Formula	Symmetry	System	Theory	Remark	Result
Cd2HgZn3Te6	#156	-	mTASK	-	harmonic average of the effective mass of holes over crystal directions 0.280 m_e
LaRhGa3	#107	on the lattice of LaRhSi3	HSE06	-	calculated bandgap energy 0.00 eV
MgZnCd2Te4	#8	-	r2SCAN	without LO-TO splitting	top zone-centre optical mode 259 cm⁻¹
MoPt2	#71	-2% uniaxial strain along [010]	PET-OMAD-S (machine-learned potential)	without LO-TO splitting	top zone-centre optical mode 194 cm⁻¹
LaCuSn	#186	-	PBEsol	-	compression modulus 71 GPa
Li2ClI	I-42d	-3% biaxial strain in the (001) plane	LDA	-	calculated bandgap energy 4.59 eV
LaAgNiZn	R3m	-	r2SCAN	-	softest optical mode frequency at q = 0 (negative if unstable) 88.19 cm⁻¹
TaNb3Ni2	#38	-2.4% biaxial strain in the (100) plane	vdW-DF2	-	calculated bandgap energy 0.00 eV